Simulation summary

At the PBEsol level, the band of the O-H stretch of weakly hydrogen-bonded OH bonded to Si (the higher in wavenumber of 2 such; 3 modes per cell) at the reacting site before the step O-H* + Hf(OMe)4 → O-Hf(OMe)3* + MeOH on hydroxylated (101) face of α-cristobalite SiO$_2$ with 4.9 OH nm⁻² present as single silanols (simulation cell of 1.6 nm²) shows a mean length of the stretching bonds of 0.979 Å. At the PBEsol + Boltzmann transport with a constant mean free path level, Mg3Pt in P63cm (r2SCAN structure) (remark: the same calculation in r2SCAN missed its lab check; may not be converged) shows an apparent carrier density from the size of the mean Hall coefficient at 295 K of 13.0 ×10²² cm⁻³ and a Hall mobility at 295 K per nm of mean free path of 0.351 cm²/(V s). According to LC-ωPBE-D3(BJ)/SMD//B3LYP-D4, the aqueous cleavage of the Ga-O bond of Ga(OH)2(H2O)-OZn(OH)(H2O)2 (a cluster model of an oxide of In, Ga, Zn or Sn, such as IGZO or ITO) by HF with H3O⁺ (3 extra explicit H2O, [preassociated etchant] = 1 M, via initial coordination of the entering group to the metal) (remark: this method missed its lab check; a structure keeps a stray imaginary mode; includes the metal's uptake of water; the metal may hold too few waters; forms with a further bridge, which can be much lower, were left out) has a Gibbs energy of the product complex relative to the separated reactants (25 °C) of -83.4 kJ/mol. At the DD-r²SCAN level, the point defect $\mathrm{Ca_{Sn}}$ in rutile O$_2$Sn (spin magnetic moments of 2 and 1 μB in charge states 0 and -1, respectively) (remark: such values missed their lab check) shows a vertical emission energy if radiative (electron capture at charge 0) of 1.06 eV, a vertical photoionization energy (electron release from charge -1) of 3.65 eV, a vertical emission energy if radiative (hole capture at charge -1) of 0.34 eV and a vertical photoionization energy (hole release from charge 0) of 2.93 eV. According to r²SCAN, Sr on Hf's site next to Ti on Hf's site in monoclinic HfO2 in P21/c (charge -2) (remark: such values missed their lab check) has an initial-state O 1s binding-energy shift from the perfect crystal (one atom 4.3 Å from the defect's centre) of -0.81 eV. According to r²SCAN, Pca2₁ HfO$_2$ with 6.25% Nd on cation sites, compensated by vacancies on 1.56% of O sites (-2% biaxially strained (001) film, disorder represented by a single Hf$_{30}$Nd$_2$O$_{63}$ SQS, concerted polarization flip, polar and spacer layers exchanging roles) (remark: the same calculation in r2SCAN+rVV10 missed its lab check; real films switch at far lower fields) has an intrinsic coercive field from the path's steepest slope (forward) of 15.6 MV/cm and an intrinsic coercive field from the path's steepest slope (backward) of 7.3 MV/cm. According to r²SCAN-D4//ωB97X-D3(BJ), gaseous PdCpH (name: (cyclopentadienyl)hydridopalladium) has an electronic energy of the triplet relative to the singlet of 0.28 eV. According to HSE06, Se on O's site in β-Ga2O3 in C2/m (on the O site with 3 Ga neighbours at a mean 1.91 Å, net spin 1 μB at charge +3 and 0 μB at charge +2) (remark: one charge is never the lowest (negative U); the host also self-traps holes; such barriers missed their lab check, and real ones can be far lower) has a classical capture barrier from the configuration-coordinate curves (hole capture at charge +2) of 0.02 eV and a Marcus capture barrier (hole capture at charge +2) of 0.03 eV. According to PBE0-D3(BJ) on r²SCAN+rVV10 geometries, the reaction Si-CH3 + HBr → Si-Br + CH4 of one molecule with one Si-CH3 bond in OSG network (SiCOH) of composition Si$_{30}$C$_{10}$O$_{55}$H$_{30}$ with a third as many CH3 groups as silicon atoms (scissile bond of 1.83 Å chosen to give a low-energy transition structure, attacked Si center bearing 3 O and 1 C, departing C bearing 3 H and 1 Si, angled 110°, 110° and 112° from that bond) (remark: not checked against measurements; the glass is a bond-switching model) has an energy of the molecule beside the bond before it reacts (relative to the free gas and the empty glass) of -0.25 eV. According to G0W0@ωB97X-D3(BJ)//ωB97X-D3(BJ), gaseous SiCl3(OPh) (name: trichloro(phenoxy)silane) (remark: not checked against measurements) has a binding energy of occupied level 21 (counted from the highest, with levels of like energy grouped) of 20.2 eV, a binding energy of occupied level 22 (counted from the highest, with levels of like energy grouped) of 20.3 eV, a binding energy of occupied level 23 (counted from the highest, with levels of like energy grouped) of 23.8 eV, a binding energy of occupied level 24 (counted from the highest, with levels of like energy grouped) of 25.6 eV, a binding energy of occupied level 25 (counted from the highest, with levels of like energy grouped) of 26.6 eV and a binding energy of occupied level 26 (counted from the highest, with levels of like energy grouped) of 26.7 eV. At the HSE06 on r²SCAN geometries level, substitutional Si on the Al site at the Al-core 90° Shockley partial in cubic AlAs in F-43m, No. 216 (Burgers vector 1/6⟨112⟩, line along ⟨110⟩, glide plane (111), core structure: glide set, with the double-period reconstruction, one defect per 16.1 Å of line) (remark: the same calculation in r2SCAN missed its lab check in Si; includes the potential of a charged line, which depends on the cell) shows a binding energy to the dislocation (positive if they attract, charge +1) of 1.16 eV. At the PBEsol on HSE06 geometries level, Pb on Ga's site in wurtzite GaN in P63mc (charge 0, spin 1/2, about C3v symmetry, nucleus: Ga with 4 N at 1.92 to 1.95 Å, 1.92 Å from the atom with the most spin, mean of 3 alike) (remark: the isotropic part lacks core polarization) shows an isotropic ⁶⁹Ga hyperfine coupling a of -14.5 MHz and an axial ⁶⁹Ga hyperfine coupling b (A∥ = a + 2b) of 0.82 MHz.